Simulation summary

## VAg3Se4 (P-43m), (100) facet
DFT (r2SCAN) results
remark: may be polar
surface energy: 0.39 J/m2

## Sn2HfS4 (C2/m), (10-1) facet
r2SCAN+rVV10 results
surface energy: 0.19 J/m2

## NbON (Pbca), (111) surface
r2SCAN+rVV10 results
surface energy: 1.65 J/m2

## ZnGaGeN3 (Cc), (110) surface
DFT (r2SCAN) results
remark: may be polar
surface energy: 1.89 J/m2

## UPaCs2O6 (Fm-3m), (100) facet, alt. termination
DFT (r2SCAN) results
remark: may be polar
surface energy: 0.69 J/m2

## PtSe (P42/mmc), (102) surface
DFT (r2SCAN) results
remark: may be polar
surface energy: 0.85 J/m2

## Mg4Sc4O3 (F-43m), (211) facet
r2SCAN+rVV10 results
surface energy: 0.82 J/m2

## NbYB4 (P6/mmm), (10-13) facet
DFT (r2SCAN) results
surface energy: 2.68 J/m2

## MgB2N2 (R-3m), (10-14) facet
DFT (r2SCAN) results
surface energy: 0.47 J/m2

## BiSnIn (P63/mmc), (10-10) facet
r2SCAN+rVV10 results
surface energy: 0.54 J/m2

## GeSiB5 (C2), (31-1) surface
r2SCAN+rVV10 results
remark: may be polar
surface energy: 2.33 J/m2

## ordered Cs2Te1.5S1.5 (P21), (10-1) facet
r2SCAN+rVV10 results
surface energy: 0.25 J/m2

## Ga3Sr3N5 (P-1), (10-1) facet
DFT (r2SCAN) results
surface energy: 0.86 J/m2

## Be2BaAs2 (I4/mmm), (102) facet
r2SCAN+rVV10 results
surface energy: 0.69 J/m2

## CdS (P63/mmc), (0001) facet
r2SCAN+D4 results
surface energy: 0.32 J/m2

## CuLaO3 (Ibca), (010) facet
r2SCAN+U results
surface energy: 0.96 J/m2